Simulation summary

Compound & Space group & Case & Functional & Remark & Result \\
\hline
amorphous In-Ga-Zn oxide (In:Ga:Zn = 2:1:3) & - & O atom (bonded to 1 In, 1 Ga and 2 Zn; 3.69 Å from the defect) at an O vacancy holding two H (charge +2; as one H on metal and a hydroxyl; the missing O was bonded to 4 In; nearest metals In at 2.2 Å, In at 2.2 Å, In at 2.5 Å, Zn at 3.0 Å and In at 3.1 Å) & HSE06 on r2SCAN geometries & such values missed their lab check; a learned potential made the glass; includes a lasting rearrangement of the glass & quadrupole coupling C_Q of ¹⁷O 1.43 MHz \\
the reaction CH2CC(O)O* + O* → CHCC(O)O* + OH* on Ir(100) & - & - & r2SCAN+rVV10//rev-vdW-DF2 & the same calculation in rev-vdW-DF2 missed its lab check & activation barrier from the separately adsorbed reactants 1.07 eV \\
monoclinic HfO₂ & - & defect pair of H in an interstitial position and W on the Hf site, total magnetization (μB): 2 for q = -1, 1 for q = -2, metastable minimum for q = -1 & HISS & this method missed its lab check & transition level above valence band (-1/-2) 5.74 eV; transition level below conduction band (-1/-2) 0.84 eV \\
the reaction CH3CH2CH2* → CH3CH2CH* + H* on Rh(100) & - & - & optB88-vdW//rev-vdW-DF2 & not checked against measurements & reaction energy (each species adsorbed separately) -0.24 eV \\
clean (0001) surface of rhenium & - & N atom (in C2H6N; bonded to 2 C, and to 2 Re of the surface) of the adsorbed product of the step SiMe3(NMe2) → SiMe3* + NMe2*, surface coverage 0.95 nm⁻² & RPBE ΔSCF on r2SCAN+rVV10 geometries & its lab check passed, but had no case like this; the product may have lower forms & core-level N 1s binding energy (from the Fermi level, calibrated to one measured line) 398.57 eV \\
amorphous-phase InGaZnO₄ & - & reaction Ga-O + NH3 → Ga-NH2 + H-O of one molecule with one Ga-O bond, single site chosen for a low-energy product: bond length 1.85 Å, Ga under attack bound to 5 O, departing O bound to 1 Ga and 2 In with angles of 97° and 150° to that bond & rev-vdW-DF2 on r2SCAN+rVV10 geometries & the same calculation in r2SCAN+rVV10 missed its lab check on reaction energies; a learned potential made the glass; other bonds change too; the search is unsure in glasses with a metal; the attacked bond doesn't fully break; includes a lasting rearrangement of the glass & reaction energy (from the free gas and the empty glass, negative if favourable) 0.18 eV \\
amorphous In-Ga-Zn oxide (In:Ga:Zn = 1:1:2) & - & O atom (neighbours Zn at 1.88 Å (which has 3 O), Zn at 1.99 Å (4 O), In at 2.25 Å (6 O), In at 2.53 Å (5 O); 2.4 Å from the defect) at an O vacancy (charge +2; the missing O was bonded to 1 Ga and 3 Zn; nearest metals Zn at 2.1 Å, Zn at 2.3 Å, Ga at 2.9 Å, Zn at 2.9 Å and Zn at 3.4 Å), 1 eV broadening, energy scale calibrated to ZnO's measured peak & r2SCAN with a full core hole & not checked against measurements; a learned potential made the glass & peak cross-section of the O K-edge absorption (1st of 3 peaks) 1.31 Mb; peak cross-section of the O K-edge absorption (2nd of 3 peaks) 0.80 Mb; peak cross-section of the O K-edge absorption (3rd of 3 peaks) 0.42 Mb \\
amorphous indium-gallium oxide (1:2 In:Ga) & - & Ga atom (bonded to 4 O at 1.80 to 1.90 Å) (the 5th highest in coupling of 5 such), sample 6, generated by quenching, no defect introduced & r2SCAN & such values missed their lab check; a learned potential made the glass & quadrupole coupling C_Q of ⁷¹Ga -20.5 MHz; field-gradient asymmetry η 0.63 \\
V_Si close to the interface of amorphous SiO₂ deposited on amorphous InGaZnO₄ & - & in the amorphous SiO₂, 1.8 Å away from interface 1 & TASK & one site in one model; includes a wider rearrangement of the stack; the same calculation in HSE06 missed its lab check & transition level above valence band of amorphous InGaZnO4 (+2/+1) 0.21 eV; transition level above valence band of amorphous InGaZnO4 (+1/0) 1.62 eV \\
product complex of the gas-phase ligand exchange Nb((CH3)3CN)(N(CH3)2)3 + Al(CH3)2Cl → Nb((CH3)3CN)(N(CH3)2)2Cl + Al(N(CH3)2)(CH3)2 & - & multiplicity: singlet & ωB97X-D3(BJ) & - & Nb-N distance (bond that the reaction breaks) 2.26 Å; Nb-N Mayer bond order (bond that the reaction breaks) 0.50; Al-Cl distance (bond that the reaction breaks) 4.83 Å; Al-Cl Mayer bond order (bond that the reaction breaks) 0.00; Nb-Cl distance (bond that the reaction forms) 2.40 Å; Nb-Cl Mayer bond order (bond that the reaction forms) 0.95 \\
gaseous Hf(NHtBu)(OMe)3 & - & name: (tert-butylamido)trimethoxohafnium & ωB97M-V without VV10//ωB97X-D3(BJ) & - & dipole moment 0.12 D \\
amorphous indium-gallium oxide (3:1 In:Ga) & - & Ga atom (bonded to 4 O; 3.25 Å from the defect) at interstitial H (charge -1; as H on metal; nearest metals Ga at 1.7 Å, In at 2.3 Å, Ga at 2.9 Å, Ga at 3.2 Å and In at 3.3 Å) & r2SCAN & not checked against measurements; a learned potential made the glass; usually not the lowest form at this charge; without the cell's charged background, about 0.2 eV higher per unit of positive charge; with the core hole its sign may differ & initial-state Ga 1s binding-energy shift (relative to its element's mean in the defect-free film) -0.03 eV; initial-state Ga 1s binding-energy shift (relative to the same atom without the defect) 0.01 eV \\
an extra Nb atom in amorphous TiB2 & - & relaxed from the largest voids, mean over sites & RPBE on r2SCAN geometries & not checked against measurements; a learned potential made the glass; the glass settled further at some sites; an estimate, as the glass settled further at some sites & solution energy (against bulk Nb) -1.05 eV \\
Ge(100)-(2×1) surface made up of H–Ge–Ge–SH dimers with all SH groups on one side of the row & - & band of the antisymmetric N-C stretch of CH3 bonded to N (3 modes per cell) at the reacting site after the step S-H* + Hf(NMe2)4 → S-Hf(NMe2)3* + HNMe2, lateral cell size 1.3 nm² & r2SCAN+rVV10 & not checked against measurements; the product may have lower forms & infrared intensity (per cell, field normal to the surface) 26 km/mol \\
bare Ta(110) & - & ordered monolayer of the alkyne C6H10 (R-C≡CH → RCC* + ½ H2, R = butyl), 4.35 molecules per nm², 1 per cell & optB88-vdW on rev-vdW-DF2 geometries & not checked against measurements; noisy by about 0.05 eV & work function of the uncoated surface 4.99 eV \\
a single Sb adatom on bare InAs(110) & - & - & transition-state theory on HSE06//r2SCAN+rVV10 with r2SCAN+rVV10's prefactor & the same calculation in r2SCAN+rVV10 missed its lab check on barriers; the prefactor is assumed, and may be tenfold off & rate per path of hopping in the easiest direction (25 °C) 6.7e+06 s⁻¹; rate per path of hopping in the easiest direction (100 °C) 9.1e+07 s⁻¹; rate per path of hopping in the easiest direction (250 °C) 1.8e+09 s⁻¹; rate per path of hopping in the easiest direction (400 °C) 9.3e+09 s⁻¹ \\
electrode reaction [GeF(OH)₄]⁻ + 2 H⁺ + 2 e⁻ = [GeF(OH)₂]⁻ + 2 H₂O in water & - & - & ωB97M-V/SMD//B3LYP-D4 with no outer waters & this method missed its lab check; the method's mean absolute error on like measurements is 0.49 V & standard reduction potential vs SHE -0.13 V \\
dissociation of adsorbed RhCl(CO)₂ into adsorbed RhCl(CO) and CO on mixed Al/Rh-terminated RhAl(110) precovered with 15.8 aluminum atoms per nm² & - & simulation cell of 1.01 nm² in the surface plane & RPBE//rev-vdW-DF2 & the barrier may be far too high, as the path may not begin at the reactant's lowest pose; the saddle has no imaginary mode on a rigid slab; the surface itself rearranges & energy of the transition state relative to the gas-phase reactant -2.38 eV \\
amorphous mixed oxide of indium, gallium and zinc in the atomic proportions 1:4:1 & - & Ga atom (bonded to 5 O; 3.61 Å from the defect) at an O vacancy with one H 2.6 Å away (charge -1; as H on metal; the missing O was bonded to 1 In and 2 Ga; the metals nearest to the vacant site are Ga at 1.4 Å, In at 1.9 Å, Ga at 2.1 Å, Zn at 3.1 Å and Ga at 3.4 Å) & LAK on r2SCAN geometries & such values missed their lab check; a learned potential made the glass; metals trap two of the electrons, and in HSE06 such forms are almost never as stable as charge +1 & quadrupole coupling C_Q of ⁷¹Ga 25.6 MHz \\
gas-phase dissociative ionization e⁻ + GaCl2(hfac) → GaCl(hfac) + Cl⁺ + 2 e⁻ & - & hfac: hexafluoroacetylacetonato & B2GP-PLYP-D3(BJ)//ωB97X-D3(BJ) & not checked against measurements & thermochemical threshold energy at 0 K 17.27 eV \\
adsorbed Rh monomer on ML 1T-SnS₂ & - & - & r2SCAN+rVV10 & - & distance to the nearest S atom (at its lowest site) 2.28 Å; height above the clean surface's outermost atom (at its lowest site) 0.16 Å; Bader charge (at its lowest site) 0.16 e; magnitude of its Hirshfeld spin moment (at its lowest site) 0.56 μB \\
additional tantalum atom in the amorphous Ni₅₅W₄₅ matrix & - & relaxed from the largest voids, site-averaged & r2SCAN & not checked against measurements; a learned potential made the glass & solution energy (against bulk Ta) -0.03 eV; solution energy at the easiest hop's saddle (against bulk Ta) 2.52 eV \\
MgO & Fm-3m & defect pair of N on the O site and Li on the Mg site, charge +1, spin 1/2, about C1 symmetry, nucleus: O with 6 Mg at 2.09 to 2.14 Å, 2.79 Å from the atom with the most spin & PBEsol on HSE06 geometries & this charge is never the stable one & isotropic ¹⁷O hyperfine coupling a -0.32 MHz; axial ¹⁷O hyperfine coupling b (A∥ = a + 2b) -3.07 MHz; quadrupole coupling eQVzz/h of ¹⁷O -0.71 MHz; net spin on the atom (in its Voronoi cell) 0.018 electrons \\
amorphous In-Ga-Zn oxide (In:Ga:Zn = 10:1:1) & - & Zn atom (bonded to 4 O; 1.94 Å from the defect) at an O vacancy (charge +2; the missing O was bonded to 2 In and 1 Zn; nearest metals Zn at 1.9 Å, In at 2.2 Å, In at 2.3 Å, In at 3.2 Å and In at 3.5 Å) & r2SCAN & not checked against measurements; a learned potential made the glass; without the cell's charged background, about 0.2 eV higher per unit of positive charge; with the core hole its sign may differ & initial-state Zn 1s binding-energy shift (relative to its element's mean in the defect-free film) 0.24 eV; initial-state Zn 1s binding-energy shift (relative to the same atom without the defect) 0.41 eV \\
(111)-oriented bixbyite-phase Y₂O₃ with HBr adsorbed on its previously bare surface at an areal density of 9.3 nm⁻² & - & lateral cell area of 1.94 nm² & r2SCAN+rVV10 & a rebuilt layer, which a real surface needn't reach; from a provisional projection & mean ICOHP of the intact back bonds to O before the modification (lifted surface Y bonded to 3 Br of the added atoms) -4.32 eV; mean ICOHP of the intact back bonds to O after the modification (lifted surface Y bonded to 3 Br of the added atoms) -3.52 eV \\
a parallel bilayer of MgCl2 on GaS sliding from AbbA BcA to AbbA CaB stacking & - & sites lettered from the bottom, anions in capitals, strained to a common lattice & r2SCAN+rVV10 & not checked against measurements & sliding barrier (out of AbbA BcA stacking) 10.84 meV per unit cell; sliding barrier per area (out of AbbA BcA stacking) 0.972 meV/Å²; sliding barrier (out of AbbA CaB stacking) 10.25 meV per unit cell \\
α-cristobalite SiO₂(101) terminated by 4.9 non-geminal single silanol groups per nm² & - & reaction O-WCl4* + NH3 → O-WCl3(NH2)* + HCl (co-reactant's ligand exchange; following O-H* + WCl5 → O-WCl4* + HCl; the grafted W is bonded to one O and one OH of the surface), 1.63 nm² slab cell & r2SCAN+rVV10 & the saddle may be that of another motion & Bader charge of the reacting W atom at the transition state 2.46 e; Bader charge of the reacting Cl atom at the transition state -0.37 e; Bader charge of the reacting N atom at the transition state -1.21 e; Bader charge of the reacting H atom at the transition state 0.35 e \\
entrance-channel complex of the gas-phase In(CH₃)₃ + F → In(CH₂)(CH₃)₂ + HF abstraction & - & doublet spin state & PBE0-D3(BJ)//ωB97X-D3(BJ) & not checked against measurements & enthalpy at 298 K relative to the separated reactants -260.5 kJ/mol \\
sphalerite-structure GaN:(Li,Ta) with 16.7 at.% Li and 16.7 at.% Ta relative to all cations & - & unstressed, disorder represented by a single Ga₃₂Li₈Ta₈N₄₈ quasirandom cell & r2SCAN & not checked against measurements & energy relative to the wurtzite phase -25.5 meV per formula unit \\
gas-phase reaction Ir(hfac)(CO)₂ + SiH₂Cl₂ → IrH(SiHCl₂)(hfac)(CO)₂ & - & hfac: hexafluoroacetylacetonate & PW6B95-D3(BJ)//ωB97X-D3(BJ) & the same calculation in ωB97M-V missed its lab check on activation energies & activation enthalpy at 298 K (from separated reactants, singlet path) 51.9 kJ/mol \\
first transition state in the aqueous cleavage of the Ta-O bond of TaO(OH)2-OTaO(OH)2 (a cluster model of Ta2O5) by two HF & - & 3 further explicit waters, etchant at 1 mol/L, its parts already together, a path on which the metal first binds the new group; at this point: Ta-F forms and H transfer & ωB97M-V/SMD//B3LYP-D4 & - & Ta-O Wiberg bond order (bond to the leaving group) 0.74 \\
wurtzite OZn & - & defect pair of a Zn vacancy and Ag on the Zn site, charge 0, spin 1/2, about Cs symmetry, nucleus: Zn with 4 O at 1.97 to 1.98 Å, 2.99 Å from the atom with the most spin & r2SCAN on HSE06 geometries & - & quadrupole coupling eQVzz/h of ⁶⁷Zn -0.50 MHz; net spin on the atom (in its Voronoi cell) -0.003 electrons \\